Simulation summary

one Nb atom on a free-standing octahedral (1T) SnS₂ monolayer missing one S atom from its upper face (at the site where it settles coming from above, 47 atoms per repeat unit of the sheet) was studied in HSE06+rVV10 on r2SCAN+rVV10 geometries, where its highest filled level relative to the vacuum (on the atom's side) equals -6.03 eV and its lowest empty level relative to the vacuum (on the atom's side) equals -4.88 eV.